Computed values

CrB-type NiB, (0 0 1) face, film 6.0 angstroms in thickness
functional: GGA-PBE
specific surface energy: 2.5 J m⁻²

In2GaP3 in No. 44, (1 0 0) face, film 8.1 angstroms in thickness
functional: GGA-PBE
remark: doubtful: it includes the strain energy of another functional's geometry
specific surface energy: 0.6 J m⁻²

fluorite-type CoSi2 in No. 225, (1 1 1) face, film 9.2 angstroms in thickness
functional: GGA-PBE
remark: doubtful: it includes the strain energy of another functional's geometry
specific surface energy: 1.5 J m⁻²

BeZn2S3 in No. 156, (11-20) face, film 5.5 angstroms in thickness
functional: GGA-PBEsol
specific surface energy: 0.6 J m⁻²

PdAu in R-3m, (11-20) surface, 8.6 Å film
functional: SevenNet-l3i5 (machine-learned potential)
specific surface energy: 1.3 J m⁻²

HfTiGeSi3 in No. 5, (1 0 0) face, film 6.4 angstroms in thickness
functional: DFT-LDA
specific surface energy: 2.0 J m⁻²

CaGa2 in No. 194, (10-10) face, film 3.9 angstroms in thickness
functional: GGA-PBE
specific surface energy: 0.9 J m⁻²

B1 RbCl, (0 0 1) face, film 6.7 angstroms in thickness
functional: MACE-MPA-0 (machine-learned potential)
specific surface energy: 0.1 J m⁻²

Pb4SSe2Te in No. 12, (1 0 0) face, film 14.2 angstroms in thickness
functional: GGA-PBEsol
specific surface energy: 0.5 J m⁻²

CdHgSeTe in No. 160, (11-20) face, film 4.6 angstroms in thickness
functional: GGA-PBE
specific surface energy: 0.1 J m⁻²

Fe2P-type Pt2Ge, (10-10) face, film 17.6 angstroms in thickness
functional: GGA-PBE
remark: doubtful: it includes the strain energy of another functional's geometry
specific surface energy: 1.3 J m⁻²

HfZr2N3 in No. 71, (0 1 0) face, film 6.8 angstroms in thickness
functional: GGA-PBEsol
specific surface energy: 1.6 J m⁻²

Al3B2P5 in No. 44, (1 0 0) face, film 5.4 angstroms in thickness
functional: PET-OMAD-S (machine-learned potential)
specific surface energy: 1.1 J m⁻²

NiZnAl4 in No. 97, (1 0 0) face, film 6.0 angstroms in thickness
functional: r2SCAN meta-GGA
remark: doubtful: it includes the strain energy of another functional's geometry
specific surface energy: 1.1 J m⁻²

LuAuGe in No. 186, (11-20) face, film 6.5 angstroms in thickness
functional: DFT-LDA
specific surface energy: 1.6 J m⁻²

β-Ge3N4, (0001) face, film 7.7 angstroms in thickness
functional: PET-OMat-S (machine-learned potential)
specific surface energy: 2.0 J m⁻²

NiCuAl in No. 156, (11-20) face, film 5.4 angstroms in thickness
functional: EAM (force field)
specific surface energy: 1.5 J m⁻²

Ni3Sn2Sb2 in No. 12, (1 1 0) face, film 11.3 angstroms in thickness
functional: SevenNet-l3i5 (machine-learned potential)
specific surface energy: 0.7 J m⁻²

low quartz (SiO2), (0001) face, film 5.5 angstroms in thickness
functional: GGA-PBEsol
specific surface energy: 2.4 J m⁻²
observed: SiO2 (quartz, P3121): mean surface energy = 0.78 J/m² (powder)

Li2GaAlO4 in No. 12, (0 1 0) face, film 4.3 angstroms in thickness
functional: GGA-PBEsol
specific surface energy: 2.0 J m⁻²

ordered PdGe0.5Si0.5 in No. 4, (1 0 0) face, film 4.9 angstroms in thickness
functional: GGA-PBEsol
specific surface energy: 0.8 J m⁻²

Nb2W3 in Fmmm, (010) surface, 4.5 Å film
functional: GGA-PBE
specific surface energy: 2.8 J m⁻²

PbSnSSe in No. 160, (11-20) face, film 8.5 angstroms in thickness
functional: r2SCAN+rVV10
specific surface energy: 0.3 J m⁻²

In2O3 in No. 60, (0 1 0) face, film 11.0 angstroms in thickness
functional: BLYP
remark: doubtful: it includes the strain energy of another functional's geometry
specific surface energy: 1.1 J m⁻²